First-principles data

Task: estimate the DFT-PBEsol result for the band of the symmetric Si-Cl stretch of Cl bonded to Si (one mode per cell) at the reacting site after the step O-H* + SiCl4 → O-SiCl3* + HCl on amorphous SiO2 surface carrying 4.1 × 10¹⁴ OH/cm² (1.5 nm² cell) (remark: one small patch, and a learned potential made the glass; another conformer than in r2SCAN+rVV10; the product may have lower forms).
Answer: mean length of the stretching bonds 2.036 Å